Calculations on orthorhombic Cu3 O4 Zn1 (Pmm2) with SevenNet-l3i5 (machine-learned potential) yield a Voigt–Reuss–Hill shear modulus of 32.00 GPa and a VRH-averaged elastic modulus E of 86.50 GPa.
Calculations on orthorhombic Co1 Ir1 Ru1 W1 (Pmmm) with MACE-MPA-0 (machine-learned potential) yield a Voigt–Reuss–Hill shear modulus of 185.4 GPa, a VRH-averaged elastic modulus E of 466.4 GPa, a ν (Hill average) of 0.258, a polycrystalline longitudinal elastic wave velocity vl of 5.901 km s⁻¹, an aggregate shear-wave velocity VS of 3.371 km s⁻¹ and a θD^el of 466.8 K.
Calculations on monoclinic Co1 Cu1 Ni2 (C2/m) with EAM (force field) yield a Voigt–Reuss–Hill shear modulus of 75.62 GPa, a VRH-averaged elastic modulus E of 197.2 GPa, a ν (Hill average) of 0.304, a polycrystalline longitudinal elastic wave velocity vl of 5.485 km s⁻¹, an aggregate shear-wave velocity VS of 2.913 km s⁻¹ and a θD^el of 433.5 K.
Calculations on SnSi3C2Ge2 (Cmm2) with PET-MAD-S 1.6 (machine-learned potential) (remark: doubtful: it relaxed to a cell whose proportions differ from the given one's by over 8%) yield a Voigt–Reuss–Hill shear modulus of 57.99 GPa, a VRH-averaged elastic modulus E of 148.6 GPa, a ν (Hill average) of 0.281, a polycrystalline longitudinal elastic wave velocity vl of 6.346 km s⁻¹, an aggregate shear-wave velocity VS of 3.503 km s⁻¹ and a θD^el of 457.9 K.